Computed values

Calculations on Hg8SeTe7 in Pmm2 with GGA-PBEsol yield a VRH shear modulus G of 13.87 GPa, a Young's modulus (Voigt–Reuss–Hill average) of 37.57 GPa, a ν_H of 0.354, a polycrystalline P-wave velocity of 2.785 km s⁻¹, a polycrystalline shear wave velocity of 1.324 km s⁻¹ and a Debye temperature from elastic wave velocities of 137.1 K.

Calculations on BaZnGe2O6 in R-3 (on the lattice of SrZnGe2O6) with rigid-ion Morse (force field) yield a VRH shear modulus G of 51.83 GPa, a Young's modulus (Voigt–Reuss–Hill average) of 136.4 GPa, an elastic stiffness constant C11 of 292.7 GPa, an elastic stiffness constant C12 of 102.5 GPa, an elastic stiffness constant C13 of 53.53 GPa and an elastic stiffness constant C33 of 166.4 GPa.

With MACE-MPA-0 (machine-learned potential), we obtain for Al3BiTe2 in I4/mmm a VRH shear modulus G of 26.37 GPa, a Young's modulus (Voigt–Reuss–Hill average) of 65.92 GPa, an elastic stiffness constant C11 of 74.67 GPa, an elastic stiffness constant C12 of 41.02 GPa, an elastic stiffness constant C13 of 15.62 GPa and an elastic stiffness constant C33 of 101.8 GPa.

Calculations on GeSi4C5 in P3m1 (using the SnSi4C5 cell parameters) with GFN1-xTB (tight binding) yield a VRH shear modulus G of 127.9 GPa, a Young's modulus (Voigt–Reuss–Hill average) of 311.4 GPa, an elastic stiffness constant C11 of 375.6 GPa, an elastic stiffness constant C12 of 107.3 GPa and an elastic stiffness constant C13 of 70.61 GPa.

With MACE-MPA-0 (machine-learned potential), we obtain for ScNb3Co8 in R3m a VRH shear modulus G of 64.12 GPa, a Young's modulus (Voigt–Reuss–Hill average) of 173.3 GPa, an elastic stiffness constant C11 of 282.1 GPa, an elastic stiffness constant C12 of 152.1 GPa, an elastic stiffness constant C13 of 146.4 GPa and an elastic stiffness constant C33 of 295.0 GPa.

Calculations on Co2Cu in P2/m with EAM (force field) yield a VRH shear modulus G of 62.04 GPa, a Young's modulus (Voigt–Reuss–Hill average) of 165.0 GPa, a ν_H of 0.330, a polycrystalline P-wave velocity of 5.250 km s⁻¹, a polycrystalline shear wave velocity of 2.647 km s⁻¹ and a Debye temperature from elastic wave velocities of 393.3 K.

With PET-OMat-S (machine-learned potential), we obtain for Cd2Hg2SeTe3 in Ima2 a VRH shear modulus G of 12.92 GPa, a Young's modulus (Voigt–Reuss–Hill average) of 34.55 GPa, a highest Γ-point phonon frequency of the simulation cell of 153.3 cm-1, a ΔE vs. Amm2 order of 5.661 meV per atom, a ν_H of 0.337 and a polycrystalline P-wave velocity of 2.859 km s⁻¹.

Calculations on AgCu2SbTe4 in I-42m with SevenNet-l3i5 (machine-learned potential) yield a VRH shear modulus G of 10.93 GPa, a Young's modulus (Voigt–Reuss–Hill average) of 30.24 GPa, an elastic stiffness constant C11 of 50.36 GPa, an elastic stiffness constant C12 of 38.20 GPa, an elastic stiffness constant C13 of 38.88 GPa and an elastic stiffness constant C33 of 56.77 GPa.